Relaxed structures from a DFT study of H on N's site at the threading mixed (a+c) dislocation in AlN (P63mc)

They can include metastable forms and reference structures, such as a clean host or a free molecule. Learned potentials proposed many of the starting structures, and made any amorphous part.

The defect in the dipole's cell (Al336HN335, charge +1, net moment 1 μB), relaxed in r2SCAN:
672
Lattice="18.421 -18.8895 1.8583 18.7425 18.8895 -2.6399 0 0 9.9566" pbc="T T T"
N 13.588 11.754 -1.644
N 22.9 11.658 -1.546
Al 27.483 7.243 -1.422
N 16.733 11.729 -1.44
N 19.844 11.695 -1.413
Al 25.938 9.862 -1.277
N 21.568 14.378 -1.271
N 15.37 14.48 -1.289
N 18.494 14.415 -1.219
Al 26.067 4.582 -1.06
Al 24.434 7.213 -1.089
Al 13.52 9.916 -1.107
Al 15.119 7.194 -0.981
Al 22.879 9.875 -1.001
Al 24.465 12.527 -1.021
N 20.392 17.099 -0.961
Al 23.034 4.524 -0.853
Al 18.265 7.209 -0.876
Al 21.369 7.203 -0.912
Al 16.67 9.908 -0.916
Al 19.795 9.893 -0.882
Al 15.177 12.634 -0.876
N 17.31 17.148 -0.937
Al 27.888 2.017 -0.776
Al 16.835 4.512 -0.793
Al 19.957 4.518 -0.772
Al 18.319 12.595 -0.769
Al 21.415 12.571 -0.814
Al 24.841 1.855 -0.697
Al 34.495 0.975 -0.629
Al 31.431 1.185 -0.628
Al 18.675 1.82 -0.583
Al 21.762 1.823 -0.615
Al 16.985 15.324 -0.556
Al 20.085 15.284 -0.558
Al 26.635 -0.802 -0.442
N 31.831 4.635 -0.334
Al 18.907 18.007 -0.256
Al 9.439 0.456 -0.07
Al 33.398 3.684 -0.099
Al 28.727 -3.518 0.02
N 7.094 4.421 -0.008
Al 6.551 0.782 0.059
Al 3.494 0.87 0.069
Al 27.198 -6.25 0.193
Al 13.177 -3.681 0.229
N 30.63 -4.333 0.262
N 28.982 4.629 0.324
N 8.836 7.107 0.315
Al 5.428 3.541 0.393
N 10.376 4.276 0.49
N 27.436 7.251 0.455
N 10.408 9.918 0.483
N 8.72 -4.664 0.628
Al 8.619 3.437 0.608
N 25.898 9.885 0.606
Al 11.768 -6.37 0.701
Al 30.428 -6.192 0.668
Al 7.194 6.211 0.709
N 11.967 7.12 0.674
N 7.175 -7.272 0.786
Al 30.54 3.842 0.757
N 26.054 4.557 0.82
N 24.415 7.212 0.797
N 13.531 9.931 0.809
N 32.645 -1.624 0.942
Al 29.013 6.403 0.87
N 15.131 7.188 0.932
N 22.853 9.89 0.89
N 24.413 12.564 0.866
Al 10.258 -9.017 0.967
Al 10.274 -3.87 0.994
N 13.678 4.413 0.973
N 23.042 4.51 1.038
N 18.272 7.206 1.027
N 21.367 7.201 0.983
Al 27.471 9.012 1.028
N 16.672 9.918 0.991
N 19.784 9.904 1.017
N 15.166 12.655 1.03
N 27.935 1.941 1.098
N 16.855 4.494 1.114
N 19.973 4.506 1.128
Al 10.362 6.127 1.058
N 18.294 12.617 1.133
N 21.377 12.598 1.082
Al 8.746 -6.41 1.197
N 5.825 -4.572 1.166
Al 32.259 -3.469 1.161
N 31.41 1.361 1.246
N 24.865 1.828 1.202
Al 11.939 8.97 1.228
N 29.545 -0.577 1.271
N 34.483 1.025 1.278
N 12.499 1.615 1.331
N 15.603 1.764 1.315
N 18.698 1.802 1.319
N 21.785 1.805 1.286
Al 25.981 6.348 1.295
N 20.025 15.321 1.341
N 16.922 15.35 1.346
N 26.636 -0.825 1.44
Al 27.611 3.732 1.378
Al 13.557 6.257 1.434
Al 24.41 8.988 1.365
Al 13.534 11.759 1.427
N 7.793 -1.965 1.498
N 20.512 -0.904 1.521
N 23.587 -0.893 1.494
Al 12.159 3.442 1.547
Al 22.927 6.309 1.537
Al 15.087 9.013 1.489
Al 22.915 11.654 1.543
N 4.727 -1.832 1.61
N 11.316 -1.329 1.631
N 14.348 -0.994 1.632
N 17.432 -0.917 1.563
Al 34.263 -0.815 1.634
Al 24.607 3.638 1.624
Al 16.718 6.311 1.608
Al 19.841 6.311 1.636
Al 18.23 9.008 1.598
Al 21.337 8.99 1.557
Al 16.708 11.716 1.632
N 18.855 18.048 1.641
N 22.318 -14.385 1.715
N 19.196 -14.342 1.728
Al 7.386 -3.746 1.727
N 19.235 -3.613 1.745
N 22.328 -3.614 1.72
Al 31.308 -0.564 1.74
Al 15.32 3.583 1.722
Al 21.545 3.614 1.744
Al 19.838 11.684 1.666
Al 15.282 14.442 1.749
N 25.445 -3.585 1.77
N 9.411 0.489 1.793
Al 18.449 3.614 1.775
N 33.372 3.775 1.771
Al 21.551 14.357 1.812
N 16.131 -14.285 1.879
N 20.926 -11.687 1.871
N 24.077 -11.731 1.935
N 22.546 -9.018 1.933
N 20.935 -6.317 1.869
N 24.061 -6.318 1.907
N 16.17 -3.634 1.857
N 28.605 -3.481 1.926
N 6.558 0.823 1.949
Al 23.362 0.926 1.919
Al 26.458 1.003 1.851
Al 29.552 1.305 1.88
Al 18.459 14.387 1.851
Al 18.84 -17.981 1.956
N 17.825 -11.652 1.965
N 19.425 -8.995 1.953
N 17.839 -6.311 1.953
Al 4.4 -3.641 1.986
Al 14.124 0.835 2.01
N 3.509 0.899 1.968
Al 17.192 0.899 1.988
Al 20.274 0.91 1.965
N 16.337 -8.986 2.121
N 25.693 -9.021 2.063
N 27.211 -6.262 2.099
N 13.151 -3.758 2.095
Al 28.241 -1.641 2.085
Al 33.023 1.99 2.051
Al 17.288 17.114 2.133
Al 20.367 17.072 2.114
Al 20.727 -15.296 2.217
N 14.755 -11.623 2.233
N 14.777 -6.343 2.176
Al 19.006 -1.801 2.2
Al 22.083 -1.795 2.167
Al 25.167 -1.753 2.159
Al 11.171 0.526 2.178
Al 17.655 -15.263 2.295
Al 15.94 -1.824 2.278
Al 9.484 -1.482 2.333
Al 6.343 -1.014 2.282
Al 3.244 -0.923 2.344
N 5.45 3.577 2.301
Al 19.368 -12.583 2.448
Al 22.471 -12.615 2.427
N 13.265 -8.977 2.436
Al 17.733 -4.507 2.445
Al 20.799 -4.507 2.367
Al 23.906 -4.495 2.382
Al 12.896 -1.968 2.392
Al 20.979 -9.903 2.509
Al 19.4 -7.202 2.517
Al 22.5 -7.211 2.489
Al 27.069 -4.411 2.491
N 8.634 3.443 2.499
N 30.42 3.739 2.531
Al 16.311 -12.546 2.632
N 11.721 -11.604 2.65
Al 17.896 -9.884 2.611
Al 24.102 -9.928 2.559
Al 25.638 -7.193 2.602
N 11.716 -6.343 2.579
N 30.416 -6.193 2.559
Al 14.715 -4.552 2.646
N 7.224 6.232 2.618
Al 16.341 -7.206 2.683
Al 8.191 1.598 2.654
Al 5.109 1.746 2.662
Al 2.025 1.801 2.666
N 28.951 6.386 2.745
Al 27.245 -9.946 2.765
N 10.207 -8.997 2.847
N 10.146 -3.659 2.765
Al 31.972 4.632 2.794
Al 14.835 -9.862 2.866
Al 28.793 -7.136 2.906
N 27.422 8.991 2.911
Al 13.284 -12.502 3.014
Al 13.296 -7.21 3.001
N 10.417 6.133 2.98
N 8.69 -6.36 3.075
Al 11.703 -4.554 3.097
Al 30.444 -4.35 3.099
N 32.174 -3.472 3.057
Al 7.098 4.38 3.055
N 11.969 8.971 3.145
N 27.522 3.664 3.242
N 25.93 6.315 3.182
Al 11.788 -9.855 3.253
N 13.583 6.249 3.344
N 24.373 8.971 3.254
N 13.53 11.818 3.337
Al 10.264 -7.246 3.442
N 12.14 3.454 3.44
Al 29.06 4.65 3.405
N 22.889 6.284 3.431
Al 8.806 7.094 3.377
N 15.095 9.026 3.398
N 22.898 11.659 3.432
N 34.221 -0.781 3.523
N 24.547 3.6 3.515
N 16.711 6.303 3.513
N 19.817 6.296 3.536
N 18.224 9.012 3.5
N 21.317 8.984 3.452
N 16.711 11.745 3.541
N 7.284 -3.661 3.592
N 31.297 -0.571 3.598
N 15.298 3.564 3.628
N 21.5 3.584 3.642
Al 10.419 4.302 3.575
Al 27.478 7.253 3.554
Al 10.375 9.919 3.552
N 19.838 11.697 3.565
Al 8.837 -4.622 3.746
N 18.416 3.59 3.678
Al 11.948 7.131 3.734
Al 25.935 9.865 3.7
N 21.566 14.377 3.706
N 15.317 14.509 3.674
N 23.32 0.891 3.821
N 26.421 0.978 3.756
N 29.521 1.258 3.765
N 18.486 14.415 3.754
N 18.848 -17.95 3.857
Al 7.221 -7.254 3.883
N 4.328 -3.596 3.877
N 14.098 0.802 3.905
N 17.157 0.866 3.887
N 20.234 0.877 3.866
N 32.998 2.032 3.934
Al 26.062 4.584 3.913
Al 24.431 7.215 3.888
Al 13.498 9.951 3.861
Al 32.63 -1.688 4.007
N 28.16 -1.645 3.954
Al 13.653 4.456 4.034
Al 15.112 7.205 3.995
Al 22.876 9.876 3.977
Al 24.463 12.528 3.957
N 20.393 17.099 4.016
N 17.314 17.152 4.038
N 20.743 -15.269 4.119
N 18.965 -1.834 4.099
N 22.043 -1.827 4.068
N 25.124 -1.784 4.06
N 11.152 0.557 4.053
Al 23.03 4.527 4.125
Al 18.261 7.214 4.101
Al 21.367 7.205 4.066
Al 16.661 9.918 4.06
Al 19.792 9.894 4.096
Al 15.147 12.657 4.096
N 17.658 -15.232 4.19
N 15.899 -1.863 4.173
N 9.427 -1.379 4.235
N 6.284 -0.96 4.184
N 3.186 -0.876 4.244
Al 27.915 2.019 4.196
Al 16.832 4.516 4.184
Al 19.954 4.521 4.206
Al 18.312 12.597 4.208
Al 21.413 12.572 4.164
N 19.369 -12.563 4.344
N 22.485 -12.591 4.33
Al 5.837 -4.594 4.264
N 17.69 -4.535 4.338
N 20.769 -4.529 4.266
N 23.885 -4.514 4.289
N 12.877 -2.022 4.27
Al 34.479 0.966 4.342
Al 31.372 1.202 4.311
Al 24.835 1.868 4.284
N 20.976 -9.894 4.409
N 19.376 -7.21 4.414
N 22.493 -7.216 4.393
N 27.038 -4.418 4.414
Al 29.574 -0.574 4.398
Al 12.5 1.68 4.402
Al 15.585 1.795 4.389
Al 18.673 1.822 4.396
Al 21.758 1.826 4.364
Al 16.995 15.334 4.413
Al 20.085 15.285 4.418
N 16.297 -12.519 4.518
N 17.877 -9.875 4.503
N 24.117 -9.917 4.467
N 25.652 -7.193 4.516
N 14.654 -4.587 4.53
Al 26.606 -0.764 4.519
N 8.139 1.663 4.545
Al 17.363 -17.045 4.581
N 16.301 -7.216 4.571
Al 7.74 -2.04 4.597
Al 17.413 -0.892 4.641
Al 20.485 -0.884 4.599
Al 23.554 -0.864 4.571
N 1.977 1.844 4.565
N 5.066 1.794 4.561
N 27.273 -9.948 4.683
Al 4.696 -1.865 4.688
Al 11.288 -1.208 4.726
Al 14.334 -0.95 4.708
N 31.926 4.731 4.65
Al 18.912 18.009 4.721
Al 19.24 -14.374 4.809
Al 22.342 -14.414 4.789
N 14.802 -9.858 4.75
N 28.809 -7.138 4.821
Al 19.217 -3.594 4.824
Al 22.296 -3.592 4.792
Al 25.396 -3.546 4.828
Al 28.522 -3.327 4.825
N 13.252 -12.49 4.89
Al 20.944 -11.699 4.95
N 13.24 -7.234 4.884
Al 20.924 -6.304 4.946
Al 16.167 -3.606 4.942
Al 9.438 0.456 4.909
Al 33.417 3.69 4.878
Al 16.207 -14.316 4.971
Al 24.074 -11.743 5.004
Al 19.439 -8.991 5.034
Al 22.541 -9.015 5.007
Al 17.845 -6.295 5.036
Al 24.036 -6.3 4.98
N 11.619 -4.632 4.965
N 30.127 -4.282 4.968
Al 6.55 0.782 5.037
Al 3.492 0.869 5.047
N 7.095 4.423 4.971
Al 17.868 -11.662 5.052
N 11.742 -9.871 5.134
Al 25.675 -9.019 5.127
Al 27.182 -6.221 5.142
Al 16.371 -8.976 5.209
Al 13.177 -3.68 5.206
Al 14.827 -11.622 5.32
N 10.206 -7.275 5.321
Al 14.799 -6.319 5.27
N 28.95 4.708 5.266
N 8.839 7.116 5.296
Al 5.429 3.541 5.372
N 27.425 7.275 5.436
Al 13.313 -8.98 5.53
N 10.376 4.278 5.468
N 10.416 9.948 5.472
Al 30.322 -6.088 5.572
N 8.719 -4.662 5.606
Al 8.62 3.438 5.587
Al 30.553 4.046 5.601
N 25.893 9.893 5.585
Al 11.787 -11.614 5.746
Al 11.768 -6.369 5.678
Al 7.197 6.215 5.687
N 11.967 7.125 5.652
N 7.173 -7.27 5.763
N 26.046 4.571 5.795
Al 29.004 6.454 5.848
N 24.41 7.218 5.775
N 13.537 9.935 5.777
N 24.413 12.567 5.844
Al 10.255 -9.013 5.942
N 32.665 -1.567 5.922
N 15.131 7.188 5.907
N 22.851 9.892 5.868
Al 10.273 -3.868 5.971
N 13.677 4.415 5.951
N 23.042 4.512 6.017
Al 10.364 6.13 6.036
N 18.272 7.205 6.004
N 21.365 7.202 5.961
Al 27.466 9.029 6.01
N 16.674 9.917 5.967
N 19.785 9.903 5.995
N 15.187 12.668 6.008
N 5.824 -4.572 6.144
N 28.018 1.979 6.092
N 16.855 4.494 6.092
N 19.973 4.506 6.106
N 18.303 12.618 6.111
N 21.38 12.599 6.06
Al 8.745 -6.409 6.174
Al 32.367 -3.343 6.244
N 29.632 -1.018 6.173
N 34.5 1.024 6.247
N 31.387 1.295 6.223
N 24.882 1.84 6.183
Al 11.946 8.976 6.204
N 12.499 1.615 6.309
N 15.604 1.765 6.293
N 18.699 1.802 6.298
N 21.79 1.807 6.264
Al 27.612 3.773 6.335
Al 25.976 6.36 6.273
Al 24.408 8.992 6.344
N 20.041 15.323 6.317
N 16.972 15.359 6.316
N 26.622 -0.789 6.417
Al 13.558 6.259 6.412
Al 13.566 11.747 6.395
N 17.314 -17.004 6.478
N 7.794 -1.964 6.476
N 17.432 -0.916 6.541
N 20.511 -0.902 6.499
N 23.581 -0.886 6.47
Al 12.159 3.442 6.526
Al 22.926 6.311 6.516
Al 15.091 9.009 6.465
Al 21.337 8.99 6.535
Al 22.916 11.655 6.522
H 28.057 -3.275 6.627
N 4.727 -1.832 6.588
N 11.317 -1.328 6.609
N 14.348 -0.993 6.61
Al 34.28 -0.799 6.614
Al 24.609 3.646 6.604
Al 16.718 6.31 6.586
Al 19.841 6.311 6.615
Al 18.232 9.006 6.576
Al 16.722 11.71 6.609
Al 19.843 11.682 6.645
N 18.865 18.052 6.619
N 22.32 -14.384 6.693
N 19.201 -14.342 6.706
Al 7.385 -3.745 6.705
N 19.234 -3.611 6.724
N 22.32 -3.608 6.697
N 25.42 -3.571 6.749
Al 31.254 -0.564 6.738
Al 15.32 3.583 6.7
Al 21.546 3.616 6.722
N 33.367 3.743 6.749
N 20.93 -11.686 6.85
N 20.937 -6.314 6.848
N 16.17 -3.632 6.835
N 9.412 0.49 6.771
Al 26.502 1.044 6.822
Al 18.449 3.614 6.753
Al 15.388 14.433 6.769
Al 18.488 14.387 6.835
Al 21.56 14.357 6.791
Al 18.834 -17.983 6.933
N 16.148 -14.279 6.857
N 24.081 -11.727 6.914
N 17.834 -11.648 6.944
N 19.43 -8.992 6.931
N 22.55 -9.015 6.912
N 17.843 -6.307 6.931
N 24.065 -6.309 6.889
N 6.558 0.823 6.927
N 3.51 0.899 6.945
Al 20.277 0.911 6.944
Al 23.373 0.933 6.896
N 25.702 -9.012 7.04
Al 4.399 -3.641 6.964
Al 14.124 0.836 6.988
Al 17.192 0.9 6.966
Al 29.739 1.864 7.019
Al 33.028 1.951 7.002
N 16.347 -8.976 7.098
N 27.231 -6.215 7.062
N 13.152 -3.756 7.073
Al 22.079 -1.79 7.147
Al 25.154 -1.732 7.137
Al 28.199 -1.533 7.081
Al 17.306 17.118 7.117
Al 20.375 17.073 7.094
Al 20.729 -15.297 7.195
N 14.782 -11.592 7.206
N 14.78 -6.339 7.154
Al 19.005 -1.799 7.179
Al 11.171 0.526 7.156
Al 17.661 -15.266 7.272
Al 20.796 -4.505 7.346
Al 15.94 -1.823 7.256
Al 9.485 -1.482 7.311
Al 6.344 -1.014 7.26
Al 3.246 -0.923 7.322
N 5.451 3.578 7.279
Al 19.373 -12.583 7.426
Al 22.474 -12.614 7.405
N 13.272 -8.968 7.415
Al 17.733 -4.505 7.424
Al 23.885 -4.489 7.365
Al 12.896 -1.966 7.37
N 30.384 3.677 7.367
Al 20.982 -9.902 7.487
Al 24.107 -9.924 7.536
Al 19.402 -7.2 7.495
Al 22.502 -7.21 7.468
N 30.476 -6.121 7.524
Al 26.938 -4.44 7.526
N 8.634 3.444 7.477
Al 16.319 -12.541 7.607
N 11.733 -11.585 7.63
Al 17.9 -9.881 7.589
Al 25.647 -7.19 7.572
N 11.717 -6.34 7.557
Al 14.716 -4.549 7.624
Al 8.191 1.598 7.632
Al 5.109 1.747 7.64
Al 2.027 1.802 7.644
N 7.225 6.234 7.597
Al 27.254 -9.933 7.746
Al 16.345 -7.2 7.662
N 10.146 -3.656 7.742
N 28.962 6.356 7.729
Al 14.847 -9.844 7.845
N 10.206 -8.989 7.824
Al 31.962 4.568 7.763
Al 28.84 -7.087 7.882
N 27.427 8.984 7.892
Al 13.319 -12.44 8
Al 13.298 -7.203 7.979
Al 7.098 4.381 8.033
N 10.419 6.132 7.958
N 8.69 -6.356 8.054
Al 11.704 -4.55 8.074
N 32.327 -3.422 8.093
N 11.98 8.965 8.121
Al 11.791 -9.838 8.229
N 27.532 3.666 8.212
N 25.933 6.312 8.159
N 24.375 8.969 8.232
N 13.585 6.245 8.323
Al 10.264 -7.24 8.42
Al 30.726 -4.393 8.36
N 12.141 3.453 8.418
Al 29.079 4.631 8.422
N 22.892 6.282 8.41
Al 8.809 7.094 8.354
N 15.11 9.006 8.376
N 21.32 8.982 8.431
N 34.243 -0.766 8.507
N 24.555 3.595 8.495
N 16.716 6.296 8.491
N 19.82 6.293 8.514
N 18.232 9.006 8.478
Al 10.389 9.915 8.524
N 7.285 -3.66 8.571
N 31.299 -0.566 8.61
N 15.299 3.563 8.607
N 21.504 3.581 8.621
Al 10.419 4.3 8.553
Al 8.839 -4.619 8.724
N 26.434 0.954 8.723
N 18.418 3.588 8.657
Al 11.95 7.125 8.713
N 18.851 -17.95 8.834
N 20.237 0.875 8.844
N 23.325 0.885 8.797
N 29.562 1.335 8.787
Al 7.22 -7.248 8.862
N 4.332 -3.594 8.855
N 28.23 -1.716 8.938
N 14.098 0.801 8.884
N 17.159 0.865 8.865
N 33.014 2.024 8.889
N 22.052 -1.829 9.047
N 25.142 -1.792 9.035
Al 32.666 -1.66 9.003
N 11.152 0.556 9.031
Al 13.654 4.453 9.013
N 20.742 -15.269 9.098
N 18.968 -1.835 9.078
N 17.657 -15.233 9.168
Al 5.84 -4.593 9.243
N 20.776 -4.529 9.246
N 12.877 -2.023 9.249
N 15.9 -1.864 9.152
N 9.428 -1.379 9.214
N 6.286 -0.959 9.163
N 3.19 -0.875 9.222
N 19.367 -12.564 9.323
N 22.485 -12.59 9.308
N 17.692 -4.537 9.318
N 23.908 -4.512 9.27
N 20.976 -9.893 9.387
N 24.119 -9.916 9.444
N 19.377 -7.211 9.392
N 22.499 -7.215 9.371
N 27.103 -4.431 9.401
Al 29.572 -0.529 9.355
Al 12.5 1.679 9.38
Al 15.586 1.794 9.368
N 16.289 -12.529 9.496
N 17.874 -9.879 9.481
N 25.668 -7.195 9.484
N 14.654 -4.589 9.508
N 8.14 1.663 9.523
N 1.98 1.845 9.544
N 5.067 1.794 9.539
Al 17.369 -17.044 9.558
N 16.298 -7.222 9.551
Al 7.741 -2.039 9.576
Al 17.414 -0.893 9.619
Al 20.49 -0.886 9.578
Al 23.566 -0.869 9.554
N 14.795 -9.875 9.733
N 27.281 -9.942 9.661
Al 4.699 -1.864 9.666
Al 11.288 -1.209 9.704
Al 14.334 -0.951 9.687
Al 19.238 -14.375 9.788
Al 22.342 -14.414 9.767
N 28.862 -7.11 9.799
Al 19.22 -3.596 9.803
Al 22.307 -3.594 9.775
Al 25.428 -3.545 9.834
Al 16.198 -14.327 9.948
N 13.237 -12.535 9.879
Al 20.943 -11.699 9.928
N 13.239 -7.239 9.863
Al 20.927 -6.305 9.925
N 11.619 -4.633 9.943
Al 16.168 -3.608 9.921
Al 17.862 -11.667 10.029
Al 24.074 -11.743 9.982
Al 19.437 -8.993 10.012
Al 22.542 -9.015 9.986
Al 17.844 -6.298 10.015
Al 24.045 -6.302 9.959
N 11.742 -9.882 10.111
Al 25.677 -9.022 10.109
Al 16.366 -8.984 10.189
Al 14.798 -6.321 10.249
Al 14.817 -11.644 10.309
N 10.207 -7.279 10.299
Al 13.311 -8.985 10.511
Al 11.788 -11.623 10.732
N 17.322 -17 11.457
